DFT results

We ran r2SCAN on Fe4Co3 [R3m] and found that its reflectance at a wavelength of 450 nm is 52 %, its reflectance at a wavelength of 550 nm is 54 %, its reflectance at a wavelength of 633 nm is 56 % and its reflectance at a wavelength of 650 nm is 57 %.